Simulation summary

DFT (r2SCAN) predicts that cristobalite-type BPO4 (space group I-4) has a stiffness coefficient c<sub>11</sub> of 159 GPa, a stiffness coefficient c<sub>12</sub> of -38.8 GPa, a stiffness coefficient c<sub>13</sub> of 50.9 GPa, a stiffness coefficient c<sub>33</sub> of 178 GPa, a stiffness coefficient c<sub>44</sub> of 71.2 GPa and a stiffness coefficient c<sub>66</sub> of 61.3 GPa. DFT (r2SCAN) gives Sc4GaGeN (space group Cmcm) a stiffness coefficient c<sub>44</sub> of 47.1 GPa, a stiffness coefficient c<sub>55</sub> of 93.0 GPa and a stiffness coefficient c<sub>66</sub> of 48.1 GPa.